Q: What does r2SCAN give for InSbO2 (R-3m)?
A: The lattice constant a is 3.307 Å, the unit-cell edge length c is 20.21 Å, the crystal density is 6.989 g/cm^3, the nearest-neighbor distance averaged over all atoms is 2.219 Å and the mean interatomic distance between antimony and its 2 nearest neighbouring atoms is 2.276 Å.

Task: estimate the PET-OMAD-S (machine-learned potential) result for As4Cd2GeSn (I-4).
Answer: volume per atom 26.5 Å^3/atom